Calculated properties

interstitial hydrogen close to the interface between Al$_{2}$O$_{3}$ and Al$_{0.25}$Ga$_{0.75}$N(0001), 5.0 Å into the Al0.25Ga0.75N from interface 2, the N face, (000-1), of Al0.25Ga0.75N against Al2O3, bonded to 1 Ga + 1 N at charge +1, bonded to 1 Al + 2 Ga at charge -1 by HSE06 (remark: one site in one model; a metastable level; this method missed its lab check) => thermodynamic charge transition level ε(0/-1) referenced to the Al$_{0.25}$Ga$_{0.75}$N valence band maximum 2.05 eV, CTL (0/-1) depth below the Al$_{0.25}$Ga$_{0.75}$N CBM 1.66 eV, (0/-1) charge transition level above the VBM of amorphous Al$_{2}$O$_{3}$ 3.10 eV, separation between the amorphous Al$_{2}$O$_{3}$ conduction-band edge and the 0/-1 trap level, E$_{C}$ − E$_{t}$ 2.34 eV
N3≡Al• dangling bond near the Si$_{3}$N$_{4}$/polar Al$_{0.25}$Ga$_{0.75}$N interfaces, 0.7 Å deep in Al$_{0.25}$Ga$_{0.75}$N, measured from interface 1, its cation face (0001) adjoining Si$_{3}$N$_{4}$ by r²SCAN (remark: one site in one model; one charge is only metastable; the same calculation in HSE06 failed its lab check on Si and SiC) => thermodynamic charge transition level ε(0/-1) referenced to the Al$_{0.25}$Ga$_{0.75}$N valence band maximum 3.41 eV